| compound | space group | case | functional | remark | ΔE_sub [eV] |
|---|---|---|---|---|---|
| AuSnSb | F4̄3m | Bi_Sb defect, site fraction 1/8 | rev-vdW-DF2 | doubtful: it includes the strain energy of another functional's geometry | -0.04 |